First-principles data

As on Si's site near the interface of SiO2 on Si0.75Ge0.25(001) strained to Si, site in the amorphous SiO2 film, 1.2 Å off interface 1, CN = 4 (O) | r2SCAN meta-GGA (remark: one site in one model; includes a wider rearrangement of the stack; the defect moves or rebonds away from this site; the same calculation in HSE06 missed its lab check) | E(0/-1) − EV, with EV of Si0.75Ge0.25: 0.18 eV
Rh (Fm-3m), Ar randomly substituted for Rh, c = 2.9/100 per lattice site | DFT (PBEsol) | smallest nearest-neighbour separation between argon atoms: 2.60 Å | minimum interatomic distance r_min for Ar-Rh pairs: 2.65 Å | smallest nearest-neighbour separation between rhodium atoms: 2.53 Å